First-principles data

BaCoO2(10-10) surface [No. 152], 6.6 Å thick film by PBEsol+U+SOC → largest single-site spin moment (m_max) 2.717 μ_B, largest magnitude of the atomic orbital moment μL 0.213 μ_B
CrAs2 [Cmc21], (010) surface, 5.7 Å film by DFT (LDA) → largest single-site spin moment (m_max) 2.334 μ_B
α-AgGaO2 [R-3m], Cr substituting for Ga, 25% Cr by DFT-r2SCAN (remark: doubtful: two programs disagree under PBEsol) → largest single-site spin moment (m_max) 2.876 μ_B
perovskite YTiO3 [No. 62], W dopant on a Ti site, substituted fraction x = 1/8 by PBE0-1/3 (remark: doubtful: differences from other cells or methods may come from unequal k-meshes, smearings or other settings) → largest single-site spin moment (m_max) 1.629 μ_B
SrCuCo2F8(010) surface [No. 65], 10.8 Å thick film by DFT-HSE06 → largest single-site spin moment (m_max) 2.731 μ_B
La3NiInS7 [No. 173] by DFT-PBEsol (remark: not the ground state) → largest single-site spin moment (m_max) 1.195 μ_B
BaRu2O8 [No. 12] by DFT-HSE06 → largest single-site spin moment (m_max) 0.442 μ_B
2H-AgNiO2 [No. 194], neutral Ni vacancy, 32-atom host supercell by DFT-HSE06 (remark: doubtful: the cells may differ in a second way, such as a distortion that only some of them made, so their differences needn't come from the stated change) → largest single-site spin moment (m_max) 1.294 μ_B